Calculated properties

crystal, space group, theory, remark, result
rhombohedral V2Mg2BaO8, R-3, DFT-HSE06, -, high-frequency dielectric constant ε_∞ 3.41; index of refraction (n) 1.85; birefringence δ 0.000; normal-incidence reflectance below the band gap 0.088; electronic polarizability volume 17.7 Å³ per formula unit
orthorhombic CH10AlFN2O6P2, Cmcm, r²SCAN and r²SCAN+rVV10, -, high-frequency dielectric constant ε_∞ 2.35; ionic permittivity 2.71; index of refraction (n) 1.53; birefringence δ 0.031; normal-incidence reflectance below the band gap 0.044; electronic polarizability volume 15.9 Å³ per formula unit
Cs2TlCl5, Pnma, r²SCAN and r²SCAN+rVV10, has imaginary modes, high-frequency dielectric constant ε_∞ 3.18; ionic permittivity 5.49; index of refraction (n) 1.78; birefringence δ 0.031; normal-incidence reflectance below the band gap 0.079; electronic polarizability volume 25.7 Å³ per formula unit
trigonal Zn4B2S6O25, P-3, DFT-r2SCAN, -, high-frequency dielectric constant ε_∞ 2.73; ionic permittivity 4.61; index of refraction (n) 1.65; birefringence δ 0.008; normal-incidence reflectance below the band gap 0.060; electronic polarizability volume 36.3 Å³ per formula unit